* rhombohedral Al1 H6 La1 (R-3m, rhombohedral), -0.5% biaxial strain in the (0001) plane: MACE-MPA-0+D3(BJ) (machine-learned potential) volume 9.4 Å³ per atom
* SnGeO4 (P21/c): LDA calculated band gap 0.48 eV
* rhombohedral Bi1 In1 S3 (R3c, rhombohedral): r²SCAN electron effective mass 3.13 electron masses
* InGa5PAs5 (Cm), +3% biaxial strain in the (010) plane: PBE+D3(BJ) energy relative to the unstrained cell 18.12 meV/atom, mean in-plane stress, positive in tension 3.915 GPa
* In2Te3 (I41/amd): PBE+D3(BJ) calculated band gap 0.00 eV; vs experiment: In2Te3 (sphalerite, high-temperature, F-43m): band gap = 1.0 eV (298 K, approximate)
* NbP (Fm-3m): WC density of states within about 0.2 eV of the Fermi level 0.806 states/eV per atom
* trigonal Ga1 N3 Sc2 (P-3m1, trigonal), -2.4% uniaxial strain along [11-20]: PBEsol lattice constant a 3.131 Å, lattice constant c 7.536 Å, density 5.326 g/cm³, mean distance to the nearest neighbour 2.154 Å, shortest distance from N to its first shell of neighbours 2.113 Å, longest distance from N to its first shell of neighbours 2.246 Å
* orthorhombic As1 B1 In1 P1 (Pmm2, orthorhombic): LDA volume 18.3 Å³ per atom
* Sb2 Sn1 Te4, two-dimensional crystal, -1.5% biaxial strain in its plane: HSE06@PBE electron affinity 3.76 eV
* tetragonal Li1 O6 Sb1 Zr2 (P4/mmm, tetragonal): mBJ (remark: doubtful) hole mass (harmonic mean over directions) 1.928 m_e
* monoclinic Nb1 O5 V1 (Cm, monoclinic), +2.25% shear strain between [010] and [100]: PBE (remark: doubtful) hole mass (harmonic mean over directions) 2.228 m_e
* tetragonal Ge1 Hf2 O8 Si1 (I-4, tetragonal), +1% biaxial strain in the (100) plane: MACE-MPA-0 (machine-learned potential) energy relative to the unstrained cell 2.368 meV/atom, mean in-plane stress, positive in tension 3.605 GPa